DFT results

We ran r²SCAN on Al at the symmetric Σ9 (114)[1-10] tilt GB in W (bcc) (substitutional at W site, 2.35 solute atoms/nm²) and found that its smallest distance between an aluminum atom and any tungsten atom is 2.59 Å, its Bader charge of the Al solute is 1.64 e and its expansion normal to the boundary relative to the clean boundary is -0.11 Å.